DFT results

According to r²SCAN50, a neutral vacant Ba site (VBa) (next to 1 Ge and 3 Si) in ordered Ba2Si0.5Ge0.5 [R-3m] (24-atom cell) (remark: doubtful: the run may have ended in a false, metastable or unconverged electronic or spin state) has a calculated largest energy gap near the Fermi level of 0.684 eV and a calculated occupied-unoccupied gap of 0.000 eV.